First-principles data

HSE06 hybrid DFT predicts that BaLaScHfO6 (R3, no. 146) (remark: doubtful: it includes the strain energy of another functional's geometry) has a ΔE_mix vs. R3 BaLa2HfO6 and R3 BaSc2HfO6 of -13.49 meV/atom.